- Li3PO4 (P-43n), Hg substituting for Li, 1 in 12: PBEsol average bond length at the dopant site (4 nearest neighbors) 2.507 Å, relative variation of the volume per atom 6.814 %
- monoclinic CoPtSi2(001) surface (P2_1), 14.4 Å slab: MACE-MPA-0 (machine-learned potential) surface energy 1.23 J/m²